At the r2SCAN+D3(BJ)-ATM level, Mg2CdZnS4 (space group P-42m) (remark: without LO-TO splitting) shows a maximum zone-center phonon frequency (no LO-TO splitting) of 356 cm⁻¹. At the HSE06 level, the Co-Fe-Ga compound Co2FeGa (space group P4/mmm, tetragonal) (on the lattice of Co2FeAl) (remark: without LO-TO splitting) shows a maximum zone-center phonon frequency (no LO-TO splitting) of 289 cm⁻¹. According to PBEsol, the Nb-Ir-Ga compound NbIr2Ga (space group I4/mmm, tetragonal) (remark: without LO-TO splitting) has a maximum zone-center phonon frequency (no LO-TO splitting) of 230 cm⁻¹. According to optB88-vdW, lutetium aluminum chloride (LuAlCl6) (space group C2, monoclinic) (remark: without LO-TO splitting) has a maximum zone-center phonon frequency (no LO-TO splitting) of 352 cm⁻¹. At the PBEsol level, hafnium zirconium titanium silicide (HfZrTi2Si4) (space group Pm, monoclinic) (remark: without LO-TO splitting) shows a maximum zone-center phonon frequency (no LO-TO splitting) of 437 cm⁻¹. At the PET-OMat-S+D3(BJ) (machine-learned potential) level, VNO2F6 (space group Cmmm, orthorhombic) (at 4 GPa) (remark: without LO-TO splitting) shows a maximum zone-center phonon frequency (no LO-TO splitting) of 2461 cm⁻¹. According to PBEsol, Ca2PF (space group Pmmn) (remark: without LO-TO splitting) has a maximum zone-center phonon frequency (no LO-TO splitting) of 341 cm⁻¹. According to PET-OMAD-S (machine-learned potential), Tl2SnCd2Te4 (space group C2/m) (remark: without LO-TO splitting) has a maximum zone-center phonon frequency (no LO-TO splitting) of 153 cm⁻¹. According to PBEsol, Be3HgS3Se (space group R3m, rhombohedral) (-2% uniaxial strain along [11-20]) (remark: without LO-TO splitting) has a maximum zone-center phonon frequency (no LO-TO splitting) of 641 cm⁻¹. At the PBEsol level, Sr2GeAl7 (space group P-4m2, tetragonal) (remark: without LO-TO splitting) shows a maximum zone-center phonon frequency (no LO-TO splitting) of 370 cm⁻¹. According to rVV10, titanium(IV) sulfide (space group P63mc, hexagonal) (+1.6% biaxial strain in the (0001) plane) (remark: without LO-TO splitting) has a maximum zone-center phonon frequency (no LO-TO splitting) of 355 cm⁻¹. At the PBEsol level, O3-MoLiO2 (at 4 GPa) (remark: without LO-TO splitting) shows a maximum zone-center phonon frequency (no LO-TO splitting) of 666 cm⁻¹. According to rev-vdW-DF2, Ta2NbRu (space group P4/mmm) (-2.25% biaxial strain in the (100) plane) (remark: without LO-TO splitting) has a maximum zone-center phonon frequency (no LO-TO splitting) of 266 cm⁻¹. At the PBEsol level, Eu4Pt (space group P2/m) (remark: without LO-TO splitting) shows a maximum zone-center phonon frequency (no LO-TO splitting) of 125 cm⁻¹. According to r2SCAN, TiNH (space group F-43m, cubic) (+4.5% shear strain between [001] and [110]) (remark: without LO-TO splitting) has a maximum zone-center phonon frequency (no LO-TO splitting) of 1244 cm⁻¹. At the r2SCAN level, barium calcium zinc germanide (BaCa3Zn4Ge4) (space group C2/m, monoclinic) (-0.8% uniaxial strain along [001]) (remark: without LO-TO splitting) shows a maximum zone-center phonon frequency (no LO-TO splitting) of 240 cm⁻¹.